First-principles data

- MgScHf [P4/nmm], (100) facet, 6.3 Å thick: r2SCAN meta-GGA work function 3.41 eV
- TaS₂, bismuth dopant on a sulfur site (BiS) in a sheet, 1/24 substitution: HISS (remark: doubtful: the cells may differ in a second way, such as a distortion that only some of them made, so their differences needn't come from the stated change) work function 5.35 eV
- Cr2Te2BrI [Pmm2], sheet, 1 layer: HSE06+D3(BJ) (remark: doubtful) work function 5.70 eV
- VTa₂NbC₄ [R3m], (112̄0) facet, 4.6 Å thick: r2SCAN meta-GGA work function 4.10 eV
- CoCu₂Al₄, thin film exposing the (100) face, thickness t ≈ 12 Å (ordered-cell indices), In substitution at the outermost Al sites: HSE06 hybrid DFT work function 3.95 eV
- Bi2Sb2Ga2Te9, Sn substituting for Sb in a sheet, 1 in 4: HSE06 hybrid DFT work function 5.01 eV
- VAu [P2₁/m], (010) facet, 5.5 Å thick: r2SCAN+SOC work function 4.29 eV
- Ru2CoCu [P-6m2], (11-20) surface, 6.5 Å film: r2SCAN meta-GGA work function 4.45 eV
- BaPt4Al4 [I4/m], (101) surface, 8.2 Å film: r2SCAN+SOC work function 3.98 eV
- Fe₄RhPd₄ [I4/mmm], (110) facet, 11.2 Å thick: BLYP work function 3.88 eV
- TiVGe [Pnma], (001) facet, 4.0 Å thick: r2SCAN meta-GGA work function 4.34 eV
- ZrSnTe₄ [Imma], (110) facet, 14.0 Å thick: DFT (PBEsol) work function 5.17 eV
- NiAlNO [P4/nmm], (101) facet, 15.6 Å thick: GAM work function 4.08 eV
- Sc5As4S [I4/m], (100) surface, 8.5 Å film: DFT (PBEsol) work function 3.96 eV
- Ca₆PdBi₂, thin film exposing the (101̄0) face, thickness t ≈ 7 Å (ordered-cell indices), Y substitution at the outermost Ca sites: HSE06 hybrid DFT work function 3.23 eV
- HfPdCu, (110) film, about 7 Å thick: DFT (PBEsol) work function 4.35 eV
- ScInAl [P6̄m2], (112̄0) facet, 9.3 Å thick: DFT-LDA work function 4.29 eV
- Ir₂Ni₈Zn [C2/m], (100) facet, 12.2 Å thick: r2SCAN meta-GGA work function 4.79 eV
- Sc6CN2 [C2/m], (100) surface, 6.9 Å film: HSE06 hybrid DFT work function 2.49 eV
- PdIn2 [Fm-3m], (111) surface, 18.3 Å film: TM work function 4.05 eV
- Hf₂Ti₂VSe₁₀ [C2/m], atomically thin sheet, number of layers: 1: r2SCAN+D3(BJ) work function 5.80 eV
- RuRh₃Co₂ [P3m1], (112̄0) facet, 6.6 Å thick: r2SCAN meta-GGA work function 4.44 eV
- Ru2CuAl3 [Cmmm], (010) surface, 12.5 Å film: BEEF-vdW work function 4.92 eV
- Pt5Sn [C2/m], (100) surface, 4.2 Å film: HSE06 hybrid DFT work function 5.05 eV
- Zr₂Ga [P6₃/mmc], (112̄0) facet, 9.6 Å thick: DFT-LDA work function 4.28 eV
- Hf₂TiSe₂Te₄ [C2/m], atomically thin sheet, N = 2 layers: rVV10 work function 5.05 eV
- ZrTiCu, (110) film, about 9 Å thick: v2-sregTM work function 4.00 eV
- W₃Al₈ [C2/m], (100) facet, 4.5 Å thick: HSE03 work function 4.07 eV
- Be₂Ru [P6₃/mmc], (101̄0) facet, 7.5 Å thick: r2SCAN meta-GGA work function 4.58 eV
- Mg₅Ni [P4/mmm], (110) facet, 8.8 Å thick: optB88-vdW work function 3.85 eV
- SrCu₂AsSb [P4/nmm], (100) facet, 6.6 Å thick: HSE06 hybrid DFT work function 4.18 eV
- SrRuPF [P4/nmm], (100) facet, 8.0 Å thick: HSE06 hybrid DFT work function 3.42 eV